TiSi2 [Fddd], C54 structure, axes b < a < c, in biaxial tension in (100), equal strains in the plane, free along its normal | RPBE (remark: past the first instability in r2SCAN) | mean in-plane true stress σ∥ (biaxial ε = 10%) 23.0 GPa | mean in-plane true stress σ∥ (biaxial ε = 12%) 23.9 GPa | mean in-plane true stress σ∥ (biaxial ε = 14%) 23.7 GPa | mean in-plane true stress σ∥ (biaxial ε = 16%) 17.5 GPa